Simulation summary

r²SCAN gives the AlCr–a-Al2O3 interface (remark: a learned potential made the glass; this method failed a lab check: effective work function on HfO₂) an effective workfunction Φ_eff of 3.673 eV. r2SCAN+rVV10 gives 1L-PtTe2/1L-PtTeSe (remark: unreliable, as it has next to no gap) an interlayer binding energy per unit area of 15.78 meV/Å², a d_int of 3.421 angstrom and an interfacial dipole shift of -0.338 eV.